DFT results

amorphous InGaZnO₄ generated with a cooling rate of 3 K/ps, O atom (bonded to 2 Ga and 1 Zn; 3.18 Å from the defect) at an O vacancy holding one H (charge +1; as H on metal; the missing O was bonded to 2 Ga and 1 Zn; nearest metals Ga at 1.8 Å, Ga at 2.0 Å, Zn at 2.7 Å, Zn at 2.9 Å and Zn at 3.2 Å) / LAK on r2SCAN geometries (remark: such values missed their lab check; a learned potential made the glass) / quadrupole coupling C_Q of ¹⁷O: 4.30 MHz